Computed values

When Cd3Zn5O8 (space group Amm2) is calculated with LDA, the enthalpy of formation is -1.50 eV/atom.